Calculated properties

[r²SCAN] chalcopyrite silver aluminium diselenide, substitutional sodium impurity at the aluminum site, 1 in every 8 substituted: cell length a = 5.958 Å, length of lattice vector c = 11.32 Å, average nearest-neighbor distance at the 4-coordinate dopant site = 2.726 Å, per-atom volume change ΔV/V0 = 2.045 %
[PBEsol] SrLaAuSTe2 (space group Cmcm): calculated bandgap energy = 0.66 eV
[optPBE-vdW] Bi2SbGaTe6, free-standing 2D crystal: ionization energy = 5.33 eV
[PBEsol] CaCrMnP2 (space group I-4m2), substitutional strontium impurity at the calcium site, 1 in every 5 substituted: ΔE_sub = 0.43 eV
[PBEsol] ordered In0.5Al0.5Se(010) (space group P-1), 20.2 Å thick film: surface formation energy = 0.17 J/m²
[r²SCAN] full-Heusler FeCo2Ge: cell length a = 5.704 Å; vs observed: a = 5.738 Å (Heusler)
[LDA] K2SiP2 (space group Ibam): calculated largest spacing between adjacent energy levels near the Fermi level = 0.980 eV, calculated energy of the lowest unoccupied state relative to the highest occupied state = 0.980 eV
[PET-OMat-S (machine-learned potential)] YAg8Al4 (space group C2/m), substitutional indium impurity at the aluminum site, 1 in every 8 substituted: ΔE_sub = 0.61 eV